DFT (r2SCAN) predicts that ZrZnIn [P63/mmc, no. 194] has a cell volume per atom of 19.4 A^3/atom. r²SCAN+rVV10 gives Cu2Ga2S5 [P-3m1] (on the lattice of Mn2Ga2S5) an average distance from each atom to its closest neighbor of 2.324 Å and a mean distance between the copper site and the 6 closest atoms of 2.473 Å. DFT (r2SCAN) gives VB [Pnma] a D_calc of 5.700 g/cm^3, an average distance from each atom to its closest neighbor of 2.006 Å, a unit cell dimension a of 5.648 Å, a b-axis lattice constant of 2.966 Å, a lattice parameter c of 4.295 Å and a minimum pair distance r_min around V sites of 2.221 Å. Measurements on VB (Cmcm) find a density of 5.62 g/cm³ (X-ray density). optB86b-vdW gives ZrNbMo4 [P-3m1, no. 164] (on the lattice of WNbMo4) a DOS near EF (about ±0.2 eV) of 0.627 states/eV per atom.